DFT results

When RbXeF5 [Cmcm, no. 63] is calculated with r2SCAN, the energy of formation is -1.4 eV/atom.
We ran r2SCAN+rVV10 on antimony mononitride (SbN) [Pmn2_1, no. 31] and found that its energy of formation is 0.3 eV/atom.
We ran r2SCAN on NiZr4S8 [P2_1/m, no. 11] and found that its energy of formation is -1.7 eV/atom.
We ran r2SCAN+U+rVV10 on ZnMoCl4 [C2/c, no. 15] and found that its energy of formation is -1.1 eV/atom.
We ran PBE+U on FeSbO3 [P4mm] and found that its energy of formation is -1.5 eV/atom.
When Tl3POS3 [P-1, no. 2] is calculated with r2SCAN, the energy of formation is -0.8 eV/atom.
When BaReN3 [Cmcm, no. 63] (no spin) is calculated with PBE, the energy of formation is -0.4 eV/atom.
We ran PBE on Fe3Sn [Pm-3m, no. 221] and found that its energy of formation is 0.1 eV/atom.
We ran r2SCAN on Y2Tl3 [Fdd2, no. 43] (no spin) and found that its energy of formation is -0.4 eV/atom.
We ran r2SCAN+rVV10 on V4S9Br4 [P4/nmm, no. 129] and found that its energy of formation is -0.9 eV/atom.
When TbAuSi [P6_3/mmc, no. 194] is calculated with PBE, the energy of formation is -0.8 eV/atom.
We ran r2SCAN on K4Au5Sn [Cm, no. 8] (no spin) and found that its energy of formation is -0.4 eV/atom.
We ran HSE06 on LiAuI4 [P-1, no. 2] and found that its energy of formation is -0.5 eV/atom.
When RbRaTeI [F-43m, no. 216] is calculated with r2SCAN, the energy of formation is -1.8 eV/atom.
When MnSb2S4 [Ibam] is calculated with r2SCAN+rVV10, the energy of formation is -0.5 eV/atom.
We ran r2SCAN+rVV10 on PtI3Cl [P-1, no. 2] and found that its energy of formation is -0.3 eV/atom.
When RbLi3Br4 [Cmc21] is calculated with r2SCAN+rVV10, the energy of formation is -1.7 eV/atom.
We ran PBE on CsHg5Cl11 [C2/m, no. 12] and found that its energy of formation is -0.8 eV/atom.
We ran r2SCAN+rVV10 on K2FeGaO4 [P1] and found that its energy of formation is -1.9 eV/atom.
We ran r2SCAN+rVV10 on RbAuS [P-6m2, no. 187] and found that its energy of formation is -0.7 eV/atom.
When Sr2SiSe4 [P2_1, no. 4] is calculated with PBE, the energy of formation is -1.4 eV/atom.
When Na3LaO2(O2) [P6_3/mmc, no. 194] is calculated with r2SCAN, the energy of formation is -2.0 eV/atom.
When Rb2La2ZnTe5 [C2/m, no. 12] is calculated with r2SCAN+rVV10, the energy of formation is -1.5 eV/atom.
When Rb5Co2O7 [Fmm2] is calculated with r2SCAN+U, the energy of formation is -1.3 eV/atom.